Computed values

Task: estimate the AM05 result for CdHgV2O6 (P1) (remark: doubtful: it includes the strain energy of another functional's geometry).
Answer: energy relative to the P1 order with 100% unlike pairs 25.72 meV/atom

Q: What does LDA give for MnO4 (P2/m, #10) (spins alternating (001) planes)?
A: The density of states within about 0.4 eV of the Fermi level is 0.678 states/eV per atom and the largest spin moment on one atom is 0.800 μB.

Task: estimate the PET-OMat-S (machine-learned potential) result for Hf2Ti3Mo2N7 (R3m, #160).
Answer: lowest optical phonon at the zone centre (negative if imaginary) 68.32 cm⁻¹

Q: What does PET-OMat-S (machine-learned potential) give for ordered MgSn0.5Si0.5N2 (I-42m, #121)?
A: The volume is 12 Å³/atom.

Task: estimate the SevenNet-0 (machine-learned potential) result for NbMo2CrN2 (P4mm) (+3% biaxial strain in the (001) plane).
Answer: volume 12 Å³/atom

Q: What does PBEsol give for In2Ag3 (Fddd, #70) (remark: doubtful)?
A: The energy relative to the P-3m1 structure is 36.17 meV/atom.

Task: estimate the HSE06 result for ordered Hf1.5Zr0.5P2O (Amm2, #38).
Answer: calculated band gap 0.0 eV

Task: estimate the r2SCAN+SOC result for Zr3ReAl3Si2 (P-62m) (+1% uniaxial strain along [0001]).
Answer: density of states within about 0.2 eV of the Fermi level 0.508 states/eV per atom

Q: What does r²SCAN give for G-phase Al12Mn (at 10 GPa)?
A: The density of states within about 0.4 eV of the Fermi level is 0.233 states/eV per atom.

Q: What does OFR2 give for Pb2HfCaO6 (F-43m, #216) (remark: doubtful)?
A: The hole mass (harmonic mean over directions) is 1.484 m_e.

Q: What does r²SCAN give for Ga8CuCoRh6 (I4/mmm, #139)?
A: The calculated band gap is 0.0 eV.

Q: What does PET-OMat-S (machine-learned potential) give for Mg4LaGa3 (P4/mmm)?
A: The energy of formation is -0.3 eV/atom.

Q: What does PET-OMat-S (machine-learned potential) give for Al4Mn8TiTa3 (Pm-3m, #221)?
A: The energy of formation is -0.3 eV/atom.

Task: estimate the GW (G0W0@r2SCAN) result for ordered GaAs0.4Sb0.6 (I-4m2, #119) (+2.4% uniaxial strain along [110]).
Answer: calculated band gap 0.8 eV

Task: estimate the PBEsol result for CoSb2-type IrN2 (+1% uniaxial strain along [010], other dimensions held).
Answer: hole mass (harmonic mean over directions) 0.396 m_e, energy relative to the unstrained cell 2.348 meV/atom and uniaxial stress, positive in tension 8.535 GPa

Q: What does r²SCAN give for Al3GaIn3P7 (R3m, #160) (remark: doubtful)?
A: The mean electron mass is 0.17 m_e.

Task: estimate the LDA result for W2RuPt (Pmmm).
Answer: volume 14 Å³/atom

Task: estimate the LDA result for rutile SnO2 (-2.25% biaxial strain in the (100) plane, other dimensions held).
Answer: mean electron mass 0.23 m_e
Experiment gives unstrained SnO2 (P42/mnm) an electron mass of 0.3 m_e (density-of-states).

Task: estimate the r²SCAN result for In3NAs2 (P3m1, #156) (at 2 GPa).
Answer: change in volume -2.711 %

Q: What does PBEsol+SOC give for PuB12 (Fm-3m, #225) (+1% uniaxial strain along [001])?
A: The net moment is 0.3 μB/atom.

Q: What does BEEF-vdW give for CuZnPd2Pt4Mg8 (P2/m, #10)?
A: The energy of formation is -0.7 eV/atom.

Q: What does r²SCAN give for ordered In0.4Ga0.2Al0.4As (I-4m2, #119)?
A: The transverse speed of sound in a polycrystal is 2.797 km/s and the elastic Debye temperature is 316.8 K.

Task: estimate the PBEsol+DMFT result for LiAu6Mn (C2/m, #12).
Answer: largest lasting moment of a d shell in the paramagnet 3.881 μB and largest instantaneous moment of a d shell 3.963 μB

Task: estimate the r2SCAN+rVV10 result for C12H36Br2P4Tc (I-42m, #121) (at 1 GPa).
Answer: calculated band gap 0.0 eV